Computed values

Formula  Symmetry  System  Theory  Remark  Theoretical band gap [eV]
Mn₅Fe₂ (100) surface  C2/c  10.7 Å thick film  PBEsol  doubtful  0.00
Zr₂NbIn (110) surface  P4/mmm  9.9 Å thick film  HSE06  -  0.00
Ca₆PdBi₂ (101̄0) surface  P6̄2m  21.7 Å thick film  r2SCAN+SOC  -  0.00
PbCaZnS₃  Cmcm  -  B3PW91  -  3.21
CaV₂O₆ (001) surface  C2/c  11.1 Å thick film  r2SCAN  -  3.01
Ag₂S₃ (100) surface  Fdd2  12.0 Å thick film  HISS  -  2.36
Ru₅CoAl₆  Cmmm  -  PBEsol  -  0.00
AgCuO2  P21/c  (010) surface, 6.5 Å film  rev-vdW-DF2  doubtful: the gap is so narrow that the bands may be crossed or inverted  0.12